Computed values

| crystal | symmetry | case | functional | remark | formation energy from the elements [eV/atom] | experiment |
|---|---|---|---|---|---|---|
| HfTi3S8 | P-4m2 | - | SevenNet-0 (machine-learned potential) | - | -1.12 | - |
| Sn2Ba2Se3Te3 | Cm | - | PBEsol | - | -0.80 | - |
| GaNi2OsO6 | P2_1/c | - | PBE+U | - | -1.43 | - |
| TiGe | F-43m | - | r2SCAN | - | 0.34 | - |
| β-Sb2Te3 | - | - | MACE-MPA-0 (machine-learned potential) | doubtful: it includes the strain energy of another functional's geometry | -0.08 | Sb2Te3 (rhombohedral, R-3m): formation enthalpy -56.5 kJ/mol (298 K) |
| Zr4V4W3Re | C2/m | - | PET-OMat-S (machine-learned potential) | - | -0.17 | - |
| 1T-RhTe2 | P-3m1 | - | PBEsol | doubtful: it includes the strain energy of another functional's geometry | -0.42 | - |
| BaRu2Sb2S | P4/mmm | - | PET-OMat-S (machine-learned potential) | - | -0.33 | - |
| Ca2Hf2SnCl5 | Immm | - | PET-OMat-S (machine-learned potential) | - | -1.45 | - |
| SnCSi2O8 | Pm | - | TPSS | doubtful: it includes the strain energy of another functional's geometry | -1.59 | - |
| Ga5MgP4 | R3m | - | SevenNet-0 (machine-learned potential) | - | -0.26 | - |
| SrCdSn2 | Amm2 | - | PBEsol | - | -0.28 | - |
| AlInSc2O6 | R3 | R3 order with 23% unlike pairs | PBEsol | doubtful: it includes the strain energy of another functional's geometry | -3.01 | - |
| BiPb6Na2SbO12 | R-3 | - | PBE+D3 | doubtful: it includes the strain energy of another functional's geometry | -1.27 | - |
| Pb2ZrNbO6 | Pmm2 | - | vdW-DF-cx | doubtful: it includes the strain energy of another functional's geometry | -2.50 | - |
| Pb6C5Ge | P3m1 | - | rev-vdW-DF2 | - | 1.33 | - |
| Nb3Zr2N5 | R-3m | - | PET-MAD-S 1.6 (machine-learned potential) | - | -1.47 | - |
| NbTe2 | - | 2D sheet | AM05 | - | -0.39 | - |
| OsNi3 | I4/mmm | - | PBE | - | 0.12 | - |
| InScO3 | R3m | - | MACE-MPA-0 (machine-learned potential) | - | -2.65 | - |
| GaIn3Se2S2 | P3m1 | - | MACE-MPA-0+D3(BJ) (machine-learned potential) | - | -0.55 | - |
| Mg2SbTe2 | P6_3/mmc | - | r2SCAN+D4 | - | -0.36 | - |
| AlLaGe | I4_1md | - | SevenNet-l3i5 (machine-learned potential) | - | -0.73 | - |
| ZnAg2GeH8 | P3m1 | - | MS2 | doubtful: it includes the strain energy of another functional's geometry | 0.42 | - |
| Sc2O2Te | I4/mmm | - | LAK | - | -2.95 | - |
| ZrHfBaSrO6 | P4/mmm | - | LDA | doubtful: it includes the strain energy of another functional's geometry | -3.67 | - |
| ReZnSr2O6 | Fm-3m | - | PBEsol | - | -2.39 | - |
| SnHfSr2O6 | Fm-3m | - | r2SCAN | doubtful: it includes the strain energy of another functional's geometry | -3.14 | - |
| NbFePb2O6 | P4/mmm | - | PBE | doubtful | -1.77 | - |
| TaSbSe5 | I4mm | - | LDA | doubtful: it includes the strain energy of another functional's geometry | 0.16 | - |
| YScAl2N4 | C2 | - | PW91 | - | -1.38 | - |
| NbVCa2O6 | P2_1/m | - | PBE+U | - | -3.16 | - |